According to r2SCAN+rVV10, Ba6P2NBr3 in C2/m, no. 12 has a phosphorus electric field gradient (Vzz) of 1.32 ×10²¹ V/m², a quadrupole asymmetry parameter for phosphorus of 0.02, a nitrogen electric field gradient (Vzz) of 0.49 ×10²¹ V/m², a quadrupole asymmetry parameter for nitrogen of 0.19, a magnitude of the N quadrupole coupling constant of 0.243 MHz and a max. NQR freq. (N) of 0.193 MHz.
According to r2SCAN+rVV10, Sn2La6TeSe3 in C2/m, no. 12 has a tellurium electric field gradient (Vzz) of -3.86 ×10²¹ V/m² and a quadrupole asymmetry parameter for tellurium of 0.90.
According to r2SCAN+rVV10, PtNaBr5 in C2/c, no. 15 has a sodium electric field gradient (Vzz) of 0.92 ×10²¹ V/m², a quadrupole asymmetry parameter for sodium of 0.98, a magnitude of the Na quadrupole coupling constant of 2.30 MHz and a max. NQR freq. (Na) of 1.32 MHz.
At the r2SCAN level, Ni3Pt4Sb in I4/mmm shows an antimony electric field gradient (Vzz) of -1.36 ×10²¹ V/m², a quadrupole asymmetry parameter for antimony of 0.00, a magnitude of the Sb quadrupole coupling constant of 17.8 MHz and a max. NQR freq. (Sb) of 5.34 MHz.
At the r2SCAN level, CuAgGeF6 in P-31c, no. 163 shows a silver electric field gradient (Vzz) of 0.80 ×10²¹ V/m², a quadrupole asymmetry parameter for silver of 0.00, a copper electric field gradient (Vzz) of 3.29 ×10²¹ V/m², a quadrupole asymmetry parameter for copper of 0.00, a magnitude of the Cu quadrupole coupling constant of 17.5 MHz and a max. NQR freq. (Cu) of 8.76 MHz.
According to r2SCAN, MnVB4 in I-4m2, no. 119 has a vanadium electric field gradient (Vzz) of -1.14 ×10²¹ V/m², a quadrupole asymmetry parameter for vanadium of 0.78, a magnitude of the V quadrupole coupling constant of 1.44 MHz, a max. NQR freq. (V) of 0.288 MHz, a manganese electric field gradient (Vzz) of -2.44 ×10²¹ V/m² and a quadrupole asymmetry parameter for manganese of 0.27.
According to r2SCAN, AlZrPd2 in P63/mmc, no. 194 has a palladium electric field gradient (Vzz) of -3.88 ×10²¹ V/m², a quadrupole asymmetry parameter for palladium of 0.00, a magnitude of the Pd quadrupole coupling constant of 61.9 MHz, a max. NQR freq. (Pd) of 18.6 MHz, a zirconium electric field gradient (Vzz) of -7.67 ×10²¹ V/m² and a quadrupole asymmetry parameter for zirconium of 0.00.
At the r2SCAN level, Al2CeGe2 in P-3m1, no. 164 shows an aluminum electric field gradient (Vzz) of -0.41 ×10²¹ V/m², a quadrupole asymmetry parameter for aluminum of 0.10, a magnitude of the Al quadrupole coupling constant of 1.47 MHz, a max. NQR freq. (Al) of 0.440 MHz, a germanium electric field gradient (Vzz) of -2.34 ×10²¹ V/m² and a quadrupole asymmetry parameter for germanium of 0.15.
According to r2SCAN, Ca2GeSi2 in C2/m, no. 12 has a germanium electric field gradient (Vzz) of -6.39 ×10²¹ V/m², a quadrupole asymmetry parameter for germanium of 0.81, a magnitude of the Ge quadrupole coupling constant of 30.3 MHz and a max. NQR freq. (Ge) of 4.77 MHz.
At the r2SCAN level, Pd2ScLa in R-3m, no. 166 shows a lanthanum electric field gradient (Vzz) of -6.16 ×10²¹ V/m², a quadrupole asymmetry parameter for lanthanum of 0.00, a magnitude of the La quadrupole coupling constant of 30.7 MHz, a max. NQR freq. (La) of 6.58 MHz, a scandium electric field gradient (Vzz) of 6.16 ×10²¹ V/m² and a quadrupole asymmetry parameter for scandium of 0.00.
According to r2SCAN, GaHf5Sb3 in P63/mcm, no. 193 has a gallium electric field gradient (Vzz) of 5.74 ×10²¹ V/m², a quadrupole asymmetry parameter for gallium of 0.00, a magnitude of the Ga quadrupole coupling constant of 23.8 MHz, a max. NQR freq. (Ga) of 11.9 MHz, an antimony electric field gradient (Vzz) of -4.04 ×10²¹ V/m² and a quadrupole asymmetry parameter for antimony of 0.79.
At the r2SCAN level, BaAgZn2 in Pmmn shows a zinc electric field gradient (Vzz) of 5.73 ×10²¹ V/m², a quadrupole asymmetry parameter for zinc of 0.45, a magnitude of the Zn quadrupole coupling constant of 16.9 MHz and a max. NQR freq. (Zn) of 4.88 MHz.